Relaxed structures from a DFT study of SiMe3(NHSiMe3) adsorbed on bare bixbyite Y2O3(111)

They can include metastable forms and reference structures, such as a clean host or a free molecule. Learned potentials proposed many of the starting structures, and made any amorphous part.

A slab (C6H19NO72Si2Y48), relaxed in r2SCAN+rVV10 with the first 40 atoms held:
148
Lattice="14.9658 0 0 -7.4829 12.9608 0 0 0 32" pbc="T T F"
O -0.028 6.558 5
O -1.793 9.699 5
O 1.81 9.658 5.001
O 3.585 6.307 5.317
O -3.818 6.697 5.316
O 0.222 12.912 5.317
O 9.199 3.11 5.449
O 7.665 6.412 5.45
O 10.955 0.029 5.457
O 5.573 3.434 5.451
O 2.027 3.454 5.459
O 9.457 9.473 5.458
Y 7.277 2.026 5.811
Y 9.565 5.29 5.811
Y 5.596 5.64 5.811
Y -0.003 8.639 5.75
Y -1.866 5.791 5.893
Y 3.393 8.45 5.894
Y -1.538 11.675 5.894
Y 11.103 2.109 6.04
Y 3.754 2.286 6.041
Y 1.62 5.535 6.039
Y 7.582 8.562 6.041
Y -3.504 8.785 6.039
Y 1.873 11.597 6.039
Y 0.318 2.337 6.259
Y -5.621 11.512 6.259
Y 5.294 12.068 6.259
O 1.976 0.774 6.368
O 13.301 1.325 6.368
O 7.161 10.857 6.368
O 5.379 0.816 6.641
O 11.563 4.25 6.64
O 5.496 7.889 6.642
O -0.355 4.382 6.806
O 3.86 10.463 6.805
O -3.515 11.072 6.805
O -1.696 7.598 7.076
O 1.743 7.694 7.076
O -0.058 10.624 7.076
O 7.554 2.281 7.977
O 5.681 5.274 7.976
O 9.203 5.398 7.976
O 10.995 1.897 8.212
O 3.624 2.482 8.213
O 7.817 8.574 8.214
O 0.289 2.115 8.442
O 2.003 5.128 8.36
O -4.048 8.654 8.36
O -5.803 11.648 8.441
O 2.036 12.135 8.358
O 5.507 12.157 8.44
Y 2.132 0.875 8.838
Y 5.575 1.337 8.807
Y 13.136 1.413 8.829
Y 11.008 4.16 8.804
Y 5.849 7.456 8.809
Y 7.172 10.668 8.837
Y -0.01 4.335 9.027
Y 7.478 4.317 9.014
Y -3.742 10.794 9.02
Y 3.74 10.798 9.016
Y 9.109 1.18 9.221
Y 3.947 4.478 9.215
Y 1.819 7.225 9.207
Y 9.383 7.298 9.217
Y -2.132 7.754 9.21
Y 0.307 10.928 9.2
O -0.289 6.53 9.616
O 1.979 9.443 9.593
O -1.686 9.95 9.597
O -2.02 3.508 9.68
O 5.446 9.463 9.682
O -3.442 12.943 9.681
O 7.141 0.067 9.815
O 11.33 6.146 9.813
O 3.967 6.739 9.822
O 5.755 3.234 10.053
O 9.28 3.364 10.057
O 7.403 6.352 10.057
O 13.214 0.942 10.958
O 1.686 1.031 10.965
O 7.539 10.965 10.967
O 0.323 4.262 11.243
O -3.97 10.518 11.24
O 3.623 11.131 11.232
O 9.463 0.748 11.393
O 3.397 4.38 11.372
O 9.573 7.813 11.384
O -1.98 7.848 11.63
O 0.322 10.752 11.639
O 1.668 7.319 11.654
Y -0.317 6.322 11.841
Y 2.184 9.531 11.77
Y -1.859 10.081 11.781
Y 7.376 0.076 11.983
Y -1.634 3.096 11.979
Y 11.19 6.349 11.984
Y 3.852 6.525 11.992
Y 5.604 9.996 11.999
Y -3.989 12.813 11.994
Y 11.566 0.183 12.139
Y 1.859 2.862 12.138
Y 9.02 9.913 12.148
Y 9.361 2.992 12.221
Y 5.39 3.346 12.216
Y 7.678 6.607 12.222
Y 7.483 12.955 12.283
O 7.291 2.224 12.589
O -2.058 5.167 12.644
O 9.382 5.2 12.596
O 5.754 5.522 12.595
O 4.002 8.605 12.591
O -1.98 12.126 12.58
O 3.806 1.941 12.721
O 11.371 2.325 12.726
O 7.256 8.68 12.73
O 0.004 2.075 13.039
O -5.695 11.892 13.046
O 5.666 11.938 13.039
H 1.775 5.172 13.458
H -3.477 8.292 13.625
H -0.265 9.421 13.776
H -1.316 5.887 14.25
H 0.846 3.868 14.279
C 1.525 4.721 14.429
C -3.401 7.889 14.642
H -1.505 10.404 14.598
N -0.702 6.608 14.679
H -3.808 6.871 14.682
C -0.815 9.559 14.715
H 2.448 4.358 14.89
H 2.214 7.846 14.931
Si -1.628 7.963 15.277
H -4.043 8.507 15.276
H -0.066 9.885 15.443
Si 0.686 5.977 15.538
C 1.871 7.383 15.862
H 2.759 7.013 16.381
H 1.441 8.168 16.489
H -0.49 4.293 16.905
C 0.244 5.077 17.111
C -1.744 8.011 17.141
H -2.302 8.901 17.446
H 1.128 4.591 17.532
H -2.269 7.138 17.535
H -0.766 8.06 17.624
H -0.171 5.733 17.876

A slab (C6H19NO72Si2Y48), relaxed in r2SCAN+rVV10 with the first 40 atoms held:
148
Lattice="14.9658 0 0 -7.4829 12.9608 0 0 0 32" pbc="T T F"
O -0.028 6.558 5
O -1.793 9.699 5
O 1.81 9.658 5.001
O 3.585 6.307 5.317
O -3.818 6.697 5.316
O 0.222 12.912 5.317
O 9.199 3.11 5.449
O 7.665 6.412 5.45
O 10.955 0.029 5.457
O 5.573 3.434 5.451
O 2.027 3.454 5.459
O 9.457 9.473 5.458
Y 7.277 2.026 5.811
Y 9.565 5.29 5.811
Y 5.596 5.64 5.811
Y -0.003 8.639 5.75
Y -1.866 5.791 5.893
Y 3.393 8.45 5.894
Y -1.538 11.675 5.894
Y 11.103 2.109 6.04
Y 3.754 2.286 6.041
Y 1.62 5.535 6.039
Y 7.582 8.562 6.041
Y -3.504 8.785 6.039
Y 1.873 11.597 6.039
Y 0.318 2.337 6.259
Y -5.621 11.512 6.259
Y 5.294 12.068 6.259
O 1.976 0.774 6.368
O 13.301 1.325 6.368
O 7.161 10.857 6.368
O 5.379 0.816 6.641
O 11.563 4.25 6.64
O 5.496 7.889 6.642
O -0.355 4.382 6.806
O 3.86 10.463 6.805
O -3.515 11.072 6.805
O -1.696 7.598 7.076
O 1.743 7.694 7.076
O -0.058 10.624 7.076
O 7.554 2.281 7.977
O 5.681 5.274 7.976
O 9.203 5.398 7.976
O 10.995 1.896 8.212
O 3.624 2.482 8.213
O 7.817 8.574 8.213
O 0.289 2.115 8.442
O 2.002 5.128 8.36
O -4.049 8.654 8.36
O -5.803 11.649 8.441
O 2.035 12.135 8.358
O 5.506 12.157 8.44
Y 2.132 0.876 8.838
Y 5.575 1.337 8.807
Y 13.135 1.413 8.829
Y 11.007 4.159 8.804
Y 5.849 7.456 8.809
Y 7.172 10.668 8.837
Y -0.01 4.335 9.027
Y 7.477 4.317 9.014
Y -3.742 10.794 9.02
Y 3.74 10.798 9.016
Y 9.109 1.18 9.221
Y 3.946 4.478 9.215
Y 1.819 7.225 9.207
Y 9.382 7.298 9.216
Y -2.133 7.755 9.209
Y 0.306 10.928 9.2
O -0.29 6.53 9.616
O 1.978 9.443 9.593
O -1.686 9.95 9.597
O -2.02 3.508 9.68
O 5.446 9.463 9.682
O -3.442 12.943 9.682
O 7.14 0.067 9.815
O 11.33 6.146 9.811
O 3.966 6.739 9.822
O 5.754 3.234 10.053
O 9.279 3.364 10.057
O 7.402 6.352 10.056
O 13.214 0.942 10.958
O 1.685 1.033 10.966
O 7.538 10.966 10.967
O 0.322 4.263 11.243
O -3.97 10.519 11.24
O 3.622 11.131 11.232
O 9.462 0.747 11.392
O 3.397 4.381 11.372
O 9.571 7.814 11.383
O -1.982 7.848 11.63
O 0.321 10.751 11.642
O 1.667 7.319 11.654
Y -0.319 6.323 11.841
Y 2.184 9.531 11.771
Y -1.86 10.081 11.781
Y 7.376 0.076 11.984
Y -1.635 3.096 11.979
Y 11.188 6.349 11.982
Y 3.852 6.525 11.992
Y 5.604 9.996 11.999
Y -3.99 12.814 11.994
Y 11.565 0.183 12.139
Y 1.858 2.863 12.14
Y 9.019 9.913 12.148
Y 9.36 2.992 12.221
Y 5.389 3.346 12.216
Y 7.678 6.607 12.221
Y 7.483 12.956 12.283
O 7.291 2.224 12.589
O -2.059 5.167 12.643
O 9.381 5.2 12.596
O 5.754 5.522 12.594
O 4.002 8.605 12.591
O -1.981 12.127 12.579
O 3.805 1.942 12.723
O 11.371 2.325 12.726
O 7.256 8.68 12.73
O 0.003 2.076 13.04
O -5.695 11.892 13.045
O 5.666 11.938 13.039
H 1.767 5.188 13.457
H -3.5 8.291 13.62
H -0.283 9.438 13.797
H -1.329 5.893 14.244
H 0.84 3.882 14.278
C 1.516 4.738 14.428
C -3.425 7.883 14.635
H -1.551 10.404 14.595
N -0.72 6.615 14.677
H -3.829 6.864 14.67
C -0.852 9.569 14.725
H 2.439 4.378 14.892
H 2.191 7.866 14.934
Si -1.655 7.964 15.276
H -4.072 8.496 15.269
Si 0.671 5.99 15.537
H -0.122 9.907 15.465
C 1.845 7.404 15.864
H 2.732 7.042 16.391
H 1.405 8.188 16.485
H -0.496 4.297 16.899
C 0.232 5.086 17.108
C -1.782 8.003 17.14
H -2.35 8.887 17.445
H 1.119 4.607 17.53
H -2.301 7.124 17.527
H -0.808 8.059 17.629
H -0.19 5.738 17.872

A slab (C6H19NO72Si2Y48), relaxed in r2SCAN+rVV10 with the first 40 atoms held:
148
Lattice="14.9658 0 0 -7.4829 12.9608 0 0 0 32" pbc="T T F"
O -0.028 6.558 5
O -1.793 9.699 5
O 1.81 9.658 5.001
O 3.585 6.307 5.317
O -3.818 6.697 5.316
O 0.222 12.912 5.317
O 9.199 3.11 5.449
O 7.665 6.412 5.45
O 10.955 0.029 5.457
O 5.573 3.434 5.451
O 2.027 3.454 5.459
O 9.457 9.473 5.458
Y 7.277 2.026 5.811
Y 9.565 5.29 5.811
Y 5.596 5.64 5.811
Y -0.003 8.639 5.75
Y -1.866 5.791 5.893
Y 3.393 8.45 5.894
Y -1.538 11.675 5.894
Y 11.103 2.109 6.04
Y 3.754 2.286 6.041
Y 1.62 5.535 6.039
Y 7.582 8.562 6.041
Y -3.504 8.785 6.039
Y 1.873 11.597 6.039
Y 0.318 2.337 6.259
Y -5.621 11.512 6.259
Y 5.294 12.068 6.259
O 1.976 0.774 6.368
O 13.301 1.325 6.368
O 7.161 10.857 6.368
O 5.379 0.816 6.641
O 11.563 4.25 6.64
O 5.496 7.889 6.642
O -0.355 4.382 6.806
O 3.86 10.463 6.805
O -3.515 11.072 6.805
O -1.696 7.598 7.076
O 1.743 7.694 7.076
O -0.058 10.624 7.076
O 7.551 2.284 7.976
O 5.683 5.272 7.976
O 9.207 5.402 7.977
O 10.998 1.898 8.213
O 3.626 2.483 8.214
O 7.819 8.575 8.213
O 0.29 2.111 8.441
O 2.006 5.128 8.36
O -4.051 8.656 8.358
O -5.805 11.652 8.439
O 2.035 12.131 8.359
O 5.5 12.154 8.442
Y 2.135 0.878 8.837
Y 5.578 1.338 8.809
Y 13.135 1.409 8.838
Y 11.014 4.16 8.806
Y 5.853 7.454 8.805
Y 7.168 10.67 8.83
Y -0.001 4.324 9.02
Y 7.481 4.318 9.014
Y -3.745 10.801 9.016
Y 3.727 10.785 9.027
Y 9.108 1.18 9.214
Y 3.948 4.478 9.217
Y 1.827 7.237 9.21
Y 9.383 7.299 9.221
Y -2.141 7.762 9.2
Y 0.31 10.924 9.207
O -0.298 6.526 9.597
O 1.966 9.445 9.616
O -1.691 9.953 9.593
O -2.012 3.509 9.681
O 5.448 9.458 9.681
O -3.442 12.946 9.682
O 7.139 0.066 9.821
O 11.331 6.151 9.815
O 3.972 6.74 9.813
O 5.757 3.235 10.057
O 9.282 3.367 10.052
O 7.407 6.355 10.057
O 13.223 0.944 10.965
O 1.693 1.045 10.967
O 7.536 10.974 10.959
O 0.352 4.263 11.24
O -3.975 10.533 11.232
O 3.623 11.109 11.242
O 9.467 0.753 11.371
O 3.407 4.383 11.384
O 9.581 7.822 11.393
O 1.67 7.32 11.631
O -1.995 7.864 11.642
O 0.304 10.746 11.653
Y -0.324 6.309 11.781
Y 2.159 9.523 11.841
Y -1.87 10.087 11.77
Y 7.383 0.075 11.991
Y -1.626 3.099 11.993
Y 11.206 6.35 11.983
Y 3.867 6.517 11.984
Y 5.611 9.998 11.981
Y -3.983 12.816 11.999
Y 11.551 0.178 12.138
Y 1.865 2.854 12.148
Y 9.017 9.925 12.139
Y 9.367 2.995 12.215
Y 5.399 3.347 12.222
Y 7.688 6.611 12.221
Y -0.003 0.003 12.284
O 7.3 2.223 12.595
O -2.036 5.182 12.578
O 9.388 5.203 12.589
O 5.766 5.525 12.596
O 4.029 8.596 12.645
O -1.977 12.124 12.59
O 3.814 1.944 12.73
O 11.374 2.325 12.721
O 7.26 8.686 12.726
O 0.025 2.083 13.046
O -5.695 11.899 13.039
O 5.675 11.927 13.04
H 2.1 11.907 13.43
H 2.061 5.795 13.643
H -0.566 7.989 13.794
H 3.024 8.893 14.262
H 3.669 11.763 14.294
C 2.586 11.923 14.415
H -0.742 6.397 14.579
C 2.38 6.081 14.652
H 3.461 6.264 14.676
C -0.388 7.426 14.718
N 2.085 9.051 14.677
H -0.475 10.938 14.824
H 2.426 12.908 14.865
H 2.197 5.218 15.297
Si 1.399 7.562 15.28
H -1.059 7.87 15.459
Si 1.89 10.576 15.515
C 0.066 10.876 15.774
H -0.091 11.825 16.292
H -0.408 10.101 16.381
H 3.884 10.441 16.967
C 1.411 7.447 17.144
C 2.829 10.68 17.124
H 0.954 6.502 17.452
H 2.426 7.473 17.546
H 2.78 11.697 17.523
H 0.843 8.251 17.618
H 2.442 10.006 17.889

A slab (C6H19NO72Si2Y48), relaxed in r2SCAN+rVV10 with the first 40 atoms held:
148
Lattice="14.9658 0 0 -7.4829 12.9608 0 0 0 32" pbc="T T F"
O -0.028 6.558 5
O -1.793 9.699 5
O 1.81 9.658 5.001
O 3.585 6.307 5.317
O -3.818 6.697 5.316
O 0.222 12.912 5.317
O 9.199 3.11 5.449
O 7.665 6.412 5.45
O 10.955 0.029 5.457
O 5.573 3.434 5.451
O 2.027 3.454 5.459
O 9.457 9.473 5.458
Y 7.277 2.026 5.811
Y 9.565 5.29 5.811
Y 5.596 5.64 5.811
Y -0.003 8.639 5.75
Y -1.866 5.791 5.893
Y 3.393 8.45 5.894
Y -1.538 11.675 5.894
Y 11.103 2.109 6.04
Y 3.754 2.286 6.041
Y 1.62 5.535 6.039
Y 7.582 8.562 6.041
Y -3.504 8.785 6.039
Y 1.873 11.597 6.039
Y 0.318 2.337 6.259
Y -5.621 11.512 6.259
Y 5.294 12.068 6.259
O 1.976 0.774 6.368
O 13.301 1.325 6.368
O 7.161 10.857 6.368
O 5.379 0.816 6.641
O 11.563 4.25 6.64
O 5.496 7.889 6.642
O -0.355 4.382 6.806
O 3.86 10.463 6.805
O -3.515 11.072 6.805
O -1.696 7.598 7.076
O 1.743 7.694 7.076
O -0.058 10.624 7.076
O 7.555 2.284 7.98
O 5.679 5.279 7.979
O 9.205 5.401 7.979
O 10.989 1.896 8.215
O 3.625 2.486 8.213
O 7.817 8.574 8.213
O 0.293 2.105 8.439
O 2.007 5.133 8.355
O -4.054 8.65 8.356
O -5.798 11.653 8.438
O 2.026 12.138 8.367
O 5.506 12.155 8.441
Y 2.142 0.878 8.819
Y 5.588 1.343 8.815
Y 13.129 1.409 8.834
Y 11.009 4.158 8.811
Y 5.85 7.461 8.809
Y 7.176 10.668 8.844
Y 0.004 4.317 9.014
Y 7.481 4.324 9.019
Y -3.737 10.79 9.011
Y 3.73 10.797 9.022
Y 9.098 1.179 9.232
Y 3.945 4.485 9.22
Y 1.823 7.241 9.204
Y 9.381 7.3 9.229
Y -2.144 7.739 9.191
Y 0.284 10.939 9.219
O -0.287 6.516 9.593
O 1.966 9.45 9.617
O -1.702 9.918 9.588
O -2.009 3.51 9.673
O 5.448 9.466 9.682
O -3.432 12.946 9.69
O 7.128 0.074 9.845
O 11.32 6.144 9.828
O 3.961 6.745 9.82
O 5.745 3.252 10.044
O 9.28 3.365 10.063
O 7.407 6.361 10.062
O 13.212 0.943 10.959
O 1.71 1.044 10.955
O 7.564 10.956 10.969
O 0.361 4.248 11.229
O -3.951 10.575 11.228
O 3.617 11.146 11.226
O 9.463 0.753 11.414
O 3.395 4.391 11.4
O 9.592 7.84 11.394
O -1.974 7.829 11.611
O 0.254 10.754 11.612
O 1.654 7.33 11.674
Y -0.312 6.289 11.774
Y 2.162 9.558 11.808
Y -1.886 9.988 11.785
Y -1.626 3.103 11.987
Y 11.206 6.356 12.005
Y 3.848 6.547 11.992
Y 5.615 10 11.992
Y -4.028 12.823 11.958
Y 7.477 0.091 12.075
Y 1.867 2.849 12.146
Y 11.564 0.178 12.164
Y 9.367 3.019 12.234
Y 5.396 3.373 12.204
Y 7.683 6.625 12.23
Y 9.051 9.919 12.19
Y 14.953 0.004 12.261
O 7.285 2.263 12.548
O -2.029 5.184 12.574
O 9.384 5.217 12.592
O 5.756 5.548 12.584
O 4 8.624 12.568
O 3.842 1.916 12.708
O 11.381 2.338 12.708
O 7.27 8.698 12.735
O -2.009 12.049 12.871
O 0.028 2.082 13.026
O -5.697 11.95 13.015
O 5.687 11.938 13.031
H 2.396 11.686 13.527
H -3.294 9.197 13.621
H -0.738 9.069 14
C -3.242 10.052 14.329
H -4.19 10.599 14.267
Si -1.687 11.449 14.432
H 0.573 10.166 14.476
N -0.152 12.701 14.515
H 6.908 0.665 14.627
C -0.486 9.947 14.613
C 2.615 11.688 14.606
H 10.025 1.791 14.725
H 3.631 12.074 14.752
H 2.661 10.642 14.922
H -3.215 9.563 15.31
Si 1.286 12.715 15.485
H 4.807 0.381 15.645
C 9.41 1.516 15.591
H -0.617 9.586 15.64
H 8.594 2.237 15.683
C -2.51 12.291 15.905
H -3.471 11.867 16.194
H 10.061 1.644 16.461
H -1.847 12.283 16.773
H 0.641 11.041 17.219
C 1.079 12.041 17.218
H 2.046 11.981 17.725
H 0.433 12.688 17.816

A slab (C6H19NO72Si2Y48), relaxed in r2SCAN+rVV10 with the first 40 atoms held:
148
Lattice="14.9658 0 0 -7.4829 12.9608 0 0 0 32" pbc="T T F"
O -0.028 6.558 5
O -1.793 9.699 5
O 1.81 9.658 5.001
O 3.585 6.307 5.317
O -3.818 6.697 5.316
O 0.222 12.912 5.317
O 9.199 3.11 5.449
O 7.665 6.412 5.45
O 10.955 0.029 5.457
O 5.573 3.434 5.451
O 2.027 3.454 5.459
O 9.457 9.473 5.458
Y 7.277 2.026 5.811
Y 9.565 5.29 5.811
Y 5.596 5.64 5.811
Y -0.003 8.639 5.75
Y -1.866 5.791 5.893
Y 3.393 8.45 5.894
Y -1.538 11.675 5.894
Y 11.103 2.109 6.04
Y 3.754 2.286 6.041
Y 1.62 5.535 6.039
Y 7.582 8.562 6.041
Y -3.504 8.785 6.039
Y 1.873 11.597 6.039
Y 0.318 2.337 6.259
Y -5.621 11.512 6.259
Y 5.294 12.068 6.259
O 1.976 0.774 6.368
O 13.301 1.325 6.368
O 7.161 10.857 6.368
O 5.379 0.816 6.641
O 11.563 4.25 6.64
O 5.496 7.889 6.642
O -0.355 4.382 6.806
O 3.86 10.463 6.805
O -3.515 11.072 6.805
O -1.696 7.598 7.076
O 1.743 7.694 7.076
O -0.058 10.624 7.076
O 7.554 2.286 7.976
O 5.674 5.273 7.978
O 9.204 5.395 7.976
O 10.997 1.899 8.214
O 3.622 2.486 8.213
O 7.814 8.575 8.212
O 0.29 2.11 8.442
O 2.003 5.129 8.36
O -4.049 8.658 8.358
O -5.8 11.65 8.442
O 2.036 12.138 8.359
O 5.507 12.156 8.441
Y 2.135 0.874 8.834
Y 5.574 1.345 8.803
Y 13.134 1.41 8.837
Y 11.012 4.162 8.808
Y 5.846 7.459 8.808
Y 7.174 10.67 8.841
Y -0.005 4.322 9.021
Y 7.477 4.321 9.015
Y -3.732 10.796 9.025
Y 3.737 10.797 9.018
Y 9.111 1.184 9.219
Y 3.943 4.48 9.223
Y 1.82 7.232 9.202
Y 9.38 7.299 9.211
Y -2.139 7.765 9.206
Y 0.304 10.929 9.204
O -0.293 6.524 9.602
O 1.978 9.442 9.595
O -1.686 9.948 9.601
O -2.015 3.507 9.682
O 5.449 9.464 9.683
O -3.438 12.949 9.683
O 7.137 0.079 9.809
O 11.329 6.151 9.816
O 3.959 6.741 9.822
O 5.75 3.239 10.057
O 9.28 3.366 10.06
O 7.399 6.354 10.052
O 13.212 0.941 10.967
O 1.688 1.034 10.964
O 7.543 10.971 10.971
O 0.338 4.256 11.24
O -3.953 10.535 11.244
O 3.623 11.137 11.23
O 9.456 0.75 11.397
O 3.39 4.385 11.394
O 9.566 7.822 11.365
O -1.979 7.857 11.63
O 0.302 10.769 11.595
O 1.65 7.323 11.682
Y -0.332 6.305 11.789
Y 2.182 9.543 11.787
Y -1.835 10.079 11.808
Y 7.375 0.091 11.968
Y -1.633 3.101 11.997
Y 11.194 6.364 11.984
Y 3.847 6.532 11.992
Y 5.61 10 11.997
Y -3.988 12.814 11.99
Y 11.562 0.181 12.149
Y 1.854 2.845 12.141
Y 9.362 3.002 12.225
Y 5.387 3.355 12.221
Y 7.677 6.615 12.216
Y 9.035 9.912 12.152
Y 7.481 12.953 12.29
O 7.288 2.232 12.591
O -2.055 5.183 12.583
O 9.381 5.213 12.596
O 5.753 5.531 12.589
O 4.009 8.608 12.57
O -1.982 12.14 12.635
O 3.808 1.941 12.728
O 11.368 2.326 12.732
O 7.264 8.687 12.734
O 0.018 2.076 13.041
O 5.666 11.938 13.047
O -5.686 11.898 13.052
H -3.654 8.78 13.277
H 1.611 11.251 13.619
H -1.867 11.062 14.348
H -0.286 7.714 14.36
C -3.809 8.842 14.361
H 1.831 9.66 14.428
H -1.622 6.564 14.595
H -4.393 9.747 14.578
C 1.658 10.733 14.583
H -4.407 7.978 14.673
H 6.906 0.364 14.788
N -1.336 10.313 14.817
C -1.095 7.415 15.039
H 2.532 11.104 15.124
Si -2.204 8.904 15.351
Si 0.075 11.025 15.567
C -0.201 12.864 15.708
H 8.195 0.427 16.002
H -0.627 7.063 15.961
H 6.524 0.11 16.469
C -2.75 8.911 17.136
H 0.512 9.199 17.217
C 0.404 10.286 17.249
H -3.425 8.068 17.312
H -3.297 9.825 17.379
H 1.343 10.69 17.637
H -1.92 8.814 17.835
H -0.382 10.527 17.966
